First-principles data

SCAN+rVV10 run on hexagonal niobium disulphide (space group P6₃/mmc), same cell size and shape as NbSe₂ finished: electronic density of states near the Fermi level (within about 0.4 eV) = 0.636 states/eV per atom
WC run on trigonal Sn₄Ge₇Si (space group P3m1), (0001)-plane biaxial strain: -3%, cell clamped out of plane (remark: doubtful) finished: electronic density of states near the Fermi level (within about 0.4 eV) = 0.171 states/eV per atom
optB88-vdW run on orthorhombic Pt₂Au (space group Fmmm) finished: electronic density of states near the Fermi level (within about 0.4 eV) = 1.100 states/eV per atom
LDA run on TaRu3AlZn (space group I4/mmm) finished: electronic density of states near the Fermi level (within about 0.4 eV) = 0.621 states/eV per atom
N12 run on orthorhombic SrMg₂PtPb (space group Fmm2) finished: electronic density of states near the Fermi level (within about 0.4 eV) = 0.561 states/eV per atom
HSE06 run on orthorhombic V₂Mn₃ (space group Fmmm) finished: electronic density of states near the Fermi level (within about 0.4 eV) = 0.500 states/eV per atom
PBEsol+SOC run on orthorhombic WPt (space group Pmma) finished: electronic density of states near the Fermi level (within about 0.4 eV) = 0.619 states/eV per atom
LAK run on tetragonal Hf₂GeAs₃ (space group P4̄m2) (remark: doubtful) finished: electronic density of states near the Fermi level (within about 0.4 eV) = 0.349 states/eV per atom
PBEsol run on Pd6Au2Zn3Cd (space group I4mm) finished: electronic density of states near the Fermi level (within about 0.4 eV) = 0.257 states/eV per atom
BEEF-vdW run on monoclinic Hf₃ZrZn₂N₂ (space group Cm) finished: electronic density of states near the Fermi level (within about 0.4 eV) = 0.434 states/eV per atom
rVV10 run on 1T-vanadium(IV) selenide (space group P3̄m1) finished: electronic density of states near the Fermi level (within about 0.4 eV) = 0.713 states/eV per atom, spin polarization near the Fermi level = 27.40 %, largest atomic spin magnetic moment = 0.834 μB
LDA run on Sc6B2InSn (space group Fm-3m) finished: electronic density of states near the Fermi level (within about 0.4 eV) = 0.707 states/eV per atom, polycrystalline shear modulus in the Voigt-Reuss-Hill approximation = 69.33 GPa, Hill-averaged Young's modulus = 166.1 GPa, maximum zone-centre vibrational frequency of the computational cell = 556.8 cm⁻¹, Sc₃BSn–Sc₃BIn mixing energy (Pm3̄m endmembers as reference) = -6.784 meV/atom, ν_H = 0.198
PBEsol run on tetragonal Nb₂Ni₃RhAl₆ (space group I4mm) finished: electronic density of states near the Fermi level (within about 0.4 eV) = 0.482 states/eV per atom, polycrystalline shear modulus in the Voigt-Reuss-Hill approximation = 72.19 GPa, Hill-averaged Young's modulus = 189.8 GPa, maximum zone-centre vibrational frequency of the computational cell = 362.0 cm⁻¹, NbNi₂Al₃–NbRh₂Al₃ mixing energy (P4/mmm endmembers as reference) = 16.86 meV/atom, ν_H = 0.314
optB88-vdW run on monoclinic Y₂AgF₈ (space group C2/m) finished: electronic density of states near the Fermi level (within about 0.4 eV) = 0.233 states/eV per atom
rVV10 run on AgGeSeS2 (space group C2/m) finished: electronic density of states near the Fermi level (within about 0.4 eV) = 0.422 states/eV per atom
LDA run on tetragonal Pt₈Co₂ZnHg (space group I4/mmm) finished: electronic density of states near the Fermi level (within about 0.4 eV) = 0.926 states/eV per atom, spin polarization near the Fermi level = -24.64 %, largest atomic spin magnetic moment = 1.901 μB